When an O vacancy near the interface of orthorhombic HfO2(100) on amorphous SiO2 (1.8 Å into the orthorhombic HfO2 from interface 1, at a site bonded to 3 Hf) is calculated with TASK (remark: one site in one model; shallow levels aren't counted; the defect moves or rebonds away from this site), the thermodynamically stable charge state at E_F = E_VBM of orthorhombic HfO2 is 2 e and the most stable charge state for E_F at the conduction band minimum of orthorhombic HfO2 is -2 e.